First-principles data

r²SCAN gives monoclinic Ca2CrNbO6 (space group C2/m, monoclinic) a ΔEf of -3.09 eV/atom.

GGA-PBEsol gives monoclinic Ag2ZnSnS3Te (space group Cm, monoclinic) a ΔEf of -0.31 eV/atom.

PET-MAD-S 1.6 (machine-learned potential) predicts that orthorhombic B5N4P (space group Imm2, orthorhombic) has a ΔEf of -0.83 eV/atom.

r²SCAN gives orthorhombic AgCu4CoSn2 (space group Pmm2, orthorhombic) a ΔEf of 0.13 eV/atom.